Calculated properties

Within r2SCAN+rVV10, the reaction Si-H* + V(NMe2)4 → Si-V(NMe2)3* + HNMe2 (ligand exchange on a hydrogen-ended surface) on Si(100)-2×1 with both atoms of every dimer capped by a single H (periodic surface cell, 1.18 nm²) is found to have a zero-point correction to E$_{a}$ from the adsorbed state of -0.04 eV, a ZPE correction to the transition state energy, referenced to the separated reactants of -0.04 eV, a ZPE correction to the adsorption energy of the unreacted adsorbed state of 0.00 eV and a ΔE$_{ZPE}$ of the overall reaction, from separated reactants to separated products of 0.10 eV. Within r2SCAN+rVV10, the etch step (*O)2Si(OH)2 + HCl(g) + H2O(g) → (*O)2SiCl(OH) + H2O(g) + H2O(g) (HCl replacing OH, with H2O as the proton's relay) on α-quartz SiO2(0001) with 9.7 geminal silanols per nm² (1.44 nm² cell) (remark: the saddle covers only a later part of the step) is found to have a zero-point vibrational energy correction to the barrier from the adsorbed state of 0.02 eV and a ZPE correction to the transition-state energy (vs. separated reactants) of 0.24 eV.